r2SCAN+rVV10 gives a 5-atom Sn cluster on α-cristobalite SiO2(101) at 4.9 F nm⁻² (energetically preferred flat adsorption geometry) (remark: the flat form isn't level) a shortest Sn-Sn distance in the cluster of 2.78 angstrom, a d_min(F_surf) of 3.52 angstrom, a qB(cluster) of 0.12 e, a sum of the Hirshfeld spin moments of the cluster atoms of 0.0 μ_B and a cluster adhesion energy referenced to the unrelaxed gas-phase cluster in its supported shape (positive means bound) of 0.46 eV.
r2SCAN+rVV10 predicts that a 2-atom Sn cluster on bare Si(100), with buckled dimers (p(2×2)) (lowest flat-lying form) has a shortest Sn-Sn distance in the cluster of 3.01 angstrom, a d_min(Si_surf) of 2.66 angstrom, a qB(cluster) of 0.48 e, a sum of the Hirshfeld spin moments of the cluster atoms of 0.0 μ_B and a cluster adhesion energy referenced to the unrelaxed gas-phase cluster in its supported shape (positive means bound) of 5.19 eV.
r2SCAN+rVV10 predicts that a 4-atom Sn cluster on Ru(0001), with a quarter layer of O in hcp hollows (2×2) (lowest heaped or upright form) (remark: the slab's magnetism may be an artefact) has a shortest Sn-Sn distance in the cluster of 2.93 angstrom, a d_min(Ru_surf) of 2.60 angstrom, a qB(cluster) of 1.21 e, a sum of the Hirshfeld spin moments of the cluster atoms of 0.0 μ_B and a cluster adhesion energy referenced to the unrelaxed gas-phase cluster in its supported shape (positive means bound) of 8.62 eV.
r2SCAN+rVV10 predicts that a 2-atom Sn cluster on the bare α-Al2O3(0001) surface (energetically preferred flat adsorption geometry) has a shortest Sn-Sn distance in the cluster of 2.79 angstrom, a d_min(O_surf) of 2.28 angstrom, a qB(cluster) of 0.21 e, a sum of the Hirshfeld spin moments of the cluster atoms of 0.0 μ_B and a cluster adhesion energy referenced to the unrelaxed gas-phase cluster in its supported shape (positive means bound) of 2.39 eV.
DFT (PBEsol) gives a 4-atom Sn cluster on bare β-Mo2N(001) (lowest heaped or upright form) a shortest Sn-Sn distance in the cluster of 2.82 angstrom, a d_min(N_surf) of 2.34 angstrom, a qB(cluster) of -0.07 e, a sum of the Hirshfeld spin moments of the cluster atoms of 0.0 μ_B and a cluster adhesion energy referenced to the unrelaxed gas-phase cluster in its supported shape (positive means bound) of 8.71 eV.
r2SCAN+rVV10 gives adsorbed Sn cluster of size n = 5 on Mo(110) (energetically preferred flat adsorption geometry) a shortest Sn-Sn distance in the cluster of 2.99 angstrom, a d_min(Mo_surf) of 2.74 angstrom, a qB(cluster) of -0.35 e, a sum of the Hirshfeld spin moments of the cluster atoms of 0.0 μ_B and a cluster adhesion energy referenced to the unrelaxed gas-phase cluster in its supported shape (positive means bound) of 14.18 eV.
DFT (PBEsol) predicts that tin cluster (n = 3) on a bare TiN(111) substrate with an titanium-terminated surface (energetically best mounded or standing shape) (remark: the program warned about an electronic state; the slab's magnetism may be an artefact) has a shortest Sn-Sn distance in the cluster of 2.62 angstrom, a d_min(Ti_surf) of 2.78 angstrom, a qB(cluster) of -0.71 e, a sum of the Hirshfeld spin moments of the cluster atoms of 0.8 μ_B and a cluster adhesion energy referenced to the unrelaxed gas-phase cluster in its supported shape (positive means bound) of 3.32 eV.
r2SCAN+rVV10 gives Sn_4 cluster on the clean GaN(10-10) surface (energetically best mounded or standing shape) a shortest Sn-Sn distance in the cluster of 2.80 angstrom, a d_min(N_surf) of 2.19 angstrom, a qB(cluster) of 0.79 e, a sum of the Hirshfeld spin moments of the cluster atoms of 0.0 μ_B and a cluster adhesion energy referenced to the unrelaxed gas-phase cluster in its supported shape (positive means bound) of 4.94 eV.
DFT (PBEsol) gives Sn_2 cluster on the clean Ta-terminated θ-TaN(0001) surface (energetically best mounded or standing shape) a shortest Sn-Sn distance in the cluster of 2.68 angstrom, a d_min(Ta_surf) of 2.84 angstrom, a qB(cluster) of -0.27 e, a sum of the Hirshfeld spin moments of the cluster atoms of 0.6 μ_B and a cluster adhesion energy referenced to the unrelaxed gas-phase cluster in its supported shape (positive means bound) of 4.11 eV.